Calculated properties

formula; space group; functional; bulk modulus [GPa]
SnInO₂; #12; DFT (PBEsol); 115
CdHg6SeTe4S2; Cm; DFT (PBEsol); 47